DFT results

Crystal, Space group, Theory, Mean distance from Cd to its 12 nearest neighbours [Å]
Al6 Cd1 W3 Zn2, "Fmmm, no. 69", DFT (r2SCAN), 2.803